First-principles data

Within rev-vdW-DF2, the (010) facet of monoclinic GaInNAs (space group Cm) (5.5 Å thin film) (remark: doubtful: it includes the strain energy of another functional's geometry) is found to have a surface energy of 0.53 J/m2.